Computed values

According to r2SCAN+rVV10, a freestanding anatase (I41/amd) TiO$_{2}$ (101) slab with 6 cation layers (2×1, no adsorbates, 1 Ta_Ti + 1 N_O / 39 Å², dopants in the outermost cation layer) (remark: not checked against measurements) has an average effective coordination number of Ta of 5.8, a mean Ta–ligand bond length of 1.987 angstrom, a mean net atomic charge of Ta from Bader analysis of 2.87 e, an average number of cations bonded to N of 3, a mean N–ligand bond length of 1.920 angstrom and a mean net atomic charge of N from Bader analysis of -1.38 e.